- VNi₅, thin (110)-oriented layer, ~9 Å thick ({311} of the parent cubic lattice), outermost Ni replaced by Pd: PBEsol density of states within about 0.2 eV of the Fermi level 0.885 states/eV per atom
- WIr₃ [Pm3̄m], (111)-oriented surface, slab thickness = 4.5 Å: HSE06 work function 5.41 eV
- Y₂Si₃Ge₃ [C2/m]: PET-OMat-S (machine-learned potential) bulk modulus 78 GPa
- 1T-NbS₂, zinc substituting for niobium (Zn_{Nb}), 25% Zn-doped: HSE06+D3(BJ) density of states within about 0.4 eV of the Fermi level 0.261 states/eV per atom